Computed values

At the PBE0-D3(BJ)//ωB97X-D3(BJ) level, the post-reactive complex in the gas-phase reaction of Rh(CH2CHCH2)3 with H2O2 to give Rh(CH2CHCH2)2(OOH) and CH3CHCH2 (spin multiplicity 1) (remark: not checked against measurements) shows an enthalpy relative to the separated reactants at 298 K of -4.4 kJ/mol. According to ωB97M-V//ωB97X-D3(BJ) (ωB97X-V for some structures), the reactant complex of the gas-phase protolysis Ni(acac)2 + CH3OH → Ni(CH3O)(acac) + Hacac (triplet; Hacac: acetylacetone (enol), acac: acetylacetonate) (remark: not checked against measurements; a ground state's spin is unsure) has an enthalpy relative to the separated reactants at 298 K of -62.8 kJ/mol.